{"formula": "iron monoselenide (FeSe)", "case": "nanosheet, uniaxial ε = +1% along the shortest lattice translation", "xc": "MACE-MPA-0 (machine-learned potential)", "energy relative to the unstrained structure [meV per atom]": 0.255, "2D uniaxial stress σ (positive in tension) [N/m]": 0.261}
{"formula": "h-boron nitride", "case": "under biaxial strain of -4.5% in the (0001) plane, other dimensions fixed", "xc": "r²SCAN+rVV10", "energy relative to the unstrained structure [meV per atom]": 143.4, "⟨σ∥⟩ (tension positive) [GPa]": -63.46}
{"formula": "ordered InSe₀.₅S₀.₅", "case": "nanosheet", "xc": "DFT (PBE)", "remark": "doubtful", "VBM depth below vacuum [eV]": 6.0}
{"formula": "MnVAsSb", "sg": "P3m1", "case": "pressurized to 6 GPa", "xc": "r2SCAN meta-GGA", "DOS within ~0.2 eV of EF [states/eV per atom]": 0.527, "average Fermi velocity [10⁵ m/s]": 2.746, "near-EF spin polarization [%]": 14.22, "largest single-site spin moment (m_max) [Bohr magnetons]": 3.092}
{"formula": "magnesium titanium trioxide (MgTiO₃)", "sg": "P4mm", "xc": "r2SCAN meta-GGA", "calculated band gap [eV]": 3.4, "measured": "MgTiO3 (geikielite, R-3): band gap = 3.7 eV"}
{"formula": "ordered Mg₀.₅Zn₀.₅O", "sg": "P3m1", "case": "(0001) biaxial strain, ε = -0.75%", "xc": "rigid-ion Morse (force field)", "volume [Å^3/atom]": 12}
{"formula": "Na₃Cl₂Br", "sg": "P6̄m2", "case": "under biaxial strain of +3% in the (0001) plane, other dimensions fixed", "xc": "PBE+D3(BJ)", "calculated band gap [eV]": 3.9}
{"formula": "Ge₂As₂Te₅", "sg": "P3̄m1", "case": "uniaxial strain ε = -1% along [112̄0]", "xc": "rev-vdW-DF2", "volume [Å^3/atom]": 28}
{"formula": "Ge2Bi2SeTe4", "sg": "Cm", "case": "+3% biaxial strain in the (001) plane", "xc": "PET-MAD-S 1.6 (machine-learned potential)", "volume [Å^3/atom]": 34}
{"formula": "1T-platinum(IV) selenide", "sg": "P3̄m1", "xc": "r2SCAN meta-GGA", "DOS within ~0.2 eV of EF [states/eV per atom]": 0.194}
{"formula": "MnFeCo₃Ni₃", "sg": "R3̄m", "case": "(0001) biaxial strain, ε = +0.8%", "xc": "SevenNet-0 (machine-learned potential)", "energy relative to the unstrained structure [meV per atom]": 1.226, "⟨σ∥⟩ (tension positive) [GPa]": 2.167}
{"formula": "PbSi₂C₃", "sg": "Imm2", "xc": "WC", "hole eff. mass (directional harmonic avg.) [m_0]": 0.829}
{"formula": "La₂NiAlO₆", "sg": "P4/mmm", "xc": "DFT (PBEsol)", "remark": "doubtful", "DOS within ~0.2 eV of EF [states/eV per atom]": 0.099, "near-EF spin polarization [%]": 0.42, "largest single-site spin moment (m_max) [Bohr magnetons]": 0.154}
{"formula": "ordered Cd₀.₈Hg₀.₂Se", "sg": "I4̄m2", "case": "under biaxial strain of +3% in the (100) plane, other dimensions fixed", "xc": "CHGNet 0.3.0 (machine-learned potential)", "energy relative to the unstrained structure [meV per atom]": 14.26, "⟨σ∥⟩ (tension positive) [GPa]": 2.377}
{"formula": "GaAlAs2", "sg": "P3m1", "xc": "SevenNet-0 (machine-learned potential)", "volume [Å^3/atom]": 24}
{"formula": "ordered Si₃.₅Ge₁.₅C₂", "sg": "R3m", "xc": "GFN1-xTB (tight binding)", "DOS within ~0.4 eV of EF [states/eV per atom]": 0.194}
{"formula": "IrPt", "sg": "C2/m", "xc": "DFT (PBE)", "DOS within ~0.2 eV of EF [states/eV per atom]": 1.306, "average Fermi velocity [10⁵ m/s]": 3.838}
{"formula": "HfGa", "sg": "P6̄m2", "xc": "DFT (PBEsol)", "crystallographic density Dx [g/cm³]": 11.00, "average nearest-neighbor distance ⟨dNN⟩ [Å]": 2.900, "unit-cell edge length a [Å]": 3.070, "c [Å]": 4.591, "⟨d⟩ from the Ga site to its 12 NNs [Å]": 2.985}
{"formula": "Ni₄In₇Sb", "sg": "R3m", "xc": "DFT (PBE)", "formation energy [eV atom⁻¹]": -0.1}
{"formula": "WSSe", "case": "nanosheet", "xc": "HSE06@PBE", "VBM depth below vacuum [eV]": 5.5}
{"formula": "ilmenite-type sodium metabismuthate", "xc": "DFT (PBE)", "calculated Eg (direct) [eV]": 0.979}
{"formula": "La₃ScO₆", "sg": "R3", "case": "(0001) biaxial strain, ε = -0.8%", "xc": "DFT (PBE)", "calculated Eg (direct) [eV]": 3.830}
{"formula": "MgCuP", "sg": "Pnma", "case": "(100) biaxial strain, ε = -1%", "xc": "DFT (PBEsol)", "volume [Å^3/atom]": 14}
{"formula": "VMn₂Hf", "sg": "Fm3̄m", "xc": "DFT (PBEsol)", "DOS within ~0.2 eV of EF [states/eV per atom]": 0.737, "average Fermi velocity [10⁵ m/s]": 3.684, "near-EF spin polarization [%]": -19.42, "G_VRH [GPa]": 75.62, "polycrystalline Young's modulus (Hill) [GPa]": 201.5, "elastic tensor component C11 [GPa]": 381.2}